DFT results

LC-ωPBE-D3(BJ)/SMD//B3LYP-D4 predicts that the aqueous-phase germanium–silicon bond oxidation of Ge(SiH3)(OH)2-SiH3 (a model cluster for SiGe) with H2O2 as the oxidizing agent and H3O⁺ present (3 additional explicit water molecules, 1 M preassociated etchant, stepwise oxidation) (remark: this method missed its lab check; the change with temperature is unreliable; ωB97M-V's barriers for Ge and SiGe are far above those from measured etch rates) has a log10 of the Eyring rate per bond in s⁻¹ (80 °C, 1 mol/L of preassociated etchant) of -3.8.
r²SCAN-D4/SMD//B3LYP-D4 gives Si–O bond cleavage in Si(OSiH3)2(OH)-OSiH3 (a cluster model of SiO2) by NH3 in aqueous solution (explicit solvation by 3 further H2O, 1 mol dm⁻³ etchant, by an associative mechanism) (remark: this method missed its lab check; the change with temperature is unreliable) a log10 of the Eyring rate per bond in s⁻¹ (80 °C, 1 mol/L of etchant) of -4.2.